Calculated properties

Task: estimate the DFT-PBEsol result for R-niobia (+3.6% shear strain between [010] and [001]) (remark: without LO-TO splitting).
Answer: highest zone-center phonon 813 cm-1
As measured, unstrained Nb2O5 (N, C2/m) has a highest zone-centre phonon of 995 cm⁻¹ (298 K).

Task: estimate the DFT-PBEsol result for tetragonal Hg2STe (P-4m2) (remark: without LO-TO splitting).
Answer: highest zone-center phonon 213 cm-1

Task: estimate the hybrid DFT (HSE06) result for tetragonal Ba3Ca2Bi2O2 (P-4m2) (on the lattice of Sr3Ca2Bi2O2) (remark: without LO-TO splitting).
Answer: highest zone-center phonon 393 cm-1

Task: estimate the DFT (r2SCAN) result for In4AlP4Sb (Imm2) (+1.5% uniaxial strain along [010], other dimensions held) (remark: without LO-TO splitting).
Answer: highest zone-center phonon 387 cm-1

Q: What does DFT (r2SCAN) give for NiAs-type aluminium phosphide (P63/mmc) (at 2 GPa) (remark: without LO-TO splitting)?
A: The highest zone-center phonon is 467 cm-1.

Q: What does HISS give for WC-type ZrSe (P-6m2) (remark: without LO-TO splitting)?
A: The highest zone-center phonon is 250 cm-1.

Task: estimate the DFT (r2SCAN) result for orthorhombic ScIn2Ga2N5 (Imm2) (remark: without LO-TO splitting).
Answer: highest zone-center phonon 680 cm-1

Task: estimate the hybrid DFT (HSE06) result for VWPt6 (P-6m2) (remark: without LO-TO splitting).
Answer: highest zone-center phonon 209 cm-1

Task: estimate the HISS result for triclinic AlIn3P2AsSb (P1) (+2% uniaxial strain along [010]) (remark: without LO-TO splitting).
Answer: highest zone-center phonon 414 cm-1

Q: What does hybrid DFT (HSE06) give for monoclinic Cu2CdSiSe3Te (Cm) (remark: without LO-TO splitting)?
A: The highest zone-center phonon is 411 cm-1.

Q: What does DFT-PBEsol give for K2UO4 (I4/mmm) (remark: without LO-TO splitting)?
A: The highest zone-center phonon is 684 cm-1.

Q: What does DFT-PBEsol give for triclinic Ru3As7P5 (P1) (+1% uniaxial strain along [010]) (remark: without LO-TO splitting)?
A: The highest zone-center phonon is 422 cm-1.

Task: estimate the DFT (r2SCAN) result for rhombohedral Sc5Al2N7 (R-3m) (remark: without LO-TO splitting).
Answer: highest zone-center phonon 738 cm-1

Task: estimate the DFT (r2SCAN) result for trigonal Sc2InN3 (P-3m1) (at 2 GPa) (remark: without LO-TO splitting).
Answer: highest zone-center phonon 639 cm-1

Task: estimate the Tersoff (force field) result for rhombohedral Ge3Si11 (R3m) (+2.4% uniaxial strain along [1-100], other dimensions held) (remark: without LO-TO splitting).
Answer: highest zone-center phonon 510 cm-1

Task: estimate the rVV10 result for SnHfNb2S8 (P2/m) (remark: without LO-TO splitting).
Answer: highest zone-center phonon 333 cm-1